First-principles data

[r2SCAN+rVV10] GaCdICl4 [C2/m, No. 12]: mean atoms-in-molecules (AIM) charge on Cd = 1.05 e, mean atoms-in-molecules (AIM) charge on Ga = 1.64 e, mean atoms-in-molecules (AIM) charge on I = -0.38 e, mean atoms-in-molecules (AIM) charge on Cl = -0.58 e
[r2SCAN] Ir2ThCeP2 [P-3m1, No. 164]: DOS at the Fermi level (SOC included) = 0.64 per eV per atom
[r2SCAN] ZrHfCO [R3m, No. 160] (remark: metallic, and in good metals electrons carry most of the heat): B/G = 1.75, P-wave velocity VP = 6.17 km/s, S-wave velocity VS = 3.51 km/s, average speed of sound = 3.91 km/s, TD = 502 K, minimum lattice thermal conductivity = 1.4 W/(m·K)
[r2SCAN] Sc6Pd5Ge [Immm]: E_form = -0.89 eV atom⁻¹